Crystal  Space group  Case  Method  Remark  Result
TbIrGe  Pnma, no. 62  193Ir Mössbauer parameters  DFT (r2SCAN)  -  quadrupole splitting (Ir) 2.40 mm/s; field gradient Vzz (Ir) 13.9 ×10²¹ V/m²; field gradient's asymmetry (Ir) 0.86
2D heterostructure GeBi2Te4/BiTeCl  -  -  r²SCAN+rVV10 with HSE06 band edges  unreliable, as it has next to no gap; this method failed a lab check: barrier for holes  hole barrier from the lower sheet into the upper -1.791 eV
YIrGe  P-62m  -  DFT (r2SCAN)  -  field gradient Vzz (Y) -0.65 ×10²¹ V/m²; field gradient Vzz (Ir) 11.7 ×10²¹ V/m²; field gradient's asymmetry (Ir) 0.11; quadrupole coupling size (Ir) 231 MHz; highest NQR line (Ir) 116 MHz
Ba4PdP  C2/m, no. 12  -  r²SCAN+rVV10  -  field gradient Vzz (P) 0.85 ×10²¹ V/m²; field gradient's asymmetry (P) 0.72
IrB3  P6_3/mmc, no. 194  -  DFT (r2SCAN)  -  daylight through a 10 nm film 49 %
Sr2AuZn3Sn4  P-4m2, no. 115  -  DFT (r2SCAN)  -  lowest plasmon 12.09 eV; width of hyperbolic range 0.24 eV
Sr2InGa  P21/m  -  DFT (r2SCAN)  -  field gradient Vzz (In) 11.9 ×10²¹ V/m²; field gradient's asymmetry (In) 0.46; quadrupole coupling size (In) 222 MHz; highest NQR line (In) 36.3 MHz; field gradient Vzz (Ga) 7.06 ×10²¹ V/m²; field gradient's asymmetry (Ga) 0.18
TiAu4  I4/m, no. 87  -  DFT (r2SCAN)  -  field gradient Vzz (Au) -5.31 ×10²¹ V/m²; field gradient's asymmetry (Au) 0.18
1:2 ordered perovskite Ba3MgTa2O9  -  W incorporated on the Ta sublattice  r²SCAN with HSE06 band edges  further charges may be stable  zero phonon line (hole capture at charge 0) 3.89 eV; relaxation energy (hole capture at charge 0) 0.95 eV; mean phonon energy (hole capture at charge 0) 79 meV; lower bound on the Huang Rhys factor (hole capture at charge 0) 12.0; classical barrier to nonradiative capture (hole capture at charge 0) 2.26 eV; emission peak if radiative (hole capture at charge 0) 2.94 eV
ε-Ag2V4O11  C2/m, no. 12  C incorporated on the O sublattice, Wyck. 4i, x/a = 0.32, y/b = 0, z/c = 0.36  DD-RSH-CAM  -  transition level above valence band (+4/+3) 0.93 eV
Cmcm Ta3N5(110) on P3121 GeO2(10-10)  -  -  r²SCAN+rVV10  -  work of separation 1.91 J/m²; interface dipole -0.97 eV
Mg8Au2In  C2/m, no. 12  -  DFT (r2SCAN)  -  field gradient Vzz (Au) 10.6 ×10²¹ V/m²; field gradient's asymmetry (Au) 0.52; quadrupole coupling size (Au) 140 MHz; highest NQR line (Au) 73.1 MHz
YbPtSi  Pnma, no. 62  -  DFT (r2SCAN)  -  field gradient Vzz (Pt) 19.1 ×10²¹ V/m²; field gradient's asymmetry (Pt) 0.25
RhIrIn2  Pmmm, no. 47  -  DFT (r2SCAN)  -  field gradient's asymmetry (Rh) 0.21; field gradient Vzz (Ir) 9.79 ×10²¹ V/m²; field gradient's asymmetry (Ir) 0.02; quadrupole coupling size (Ir) 193 MHz; highest NQR line (Ir) 96.6 MHz
Ni2PdPt  Cmmm  -  DFT (r2SCAN)  -  quadrupole coupling size (Pd) 14.7 MHz; highest NQR line (Pd) 4.01 MHz; field gradient Vzz (Pt) 4.85 ×10²¹ V/m²; field gradient's asymmetry (Pt) 0.19
LiGaV4O8  I-4, no. 82  -  r²SCAN + spin-orbit coupling  -  magnetic anisotropy constant 0.25 MJ/m³; magnetic anisotropy energy 0.057 meV per magnetic atom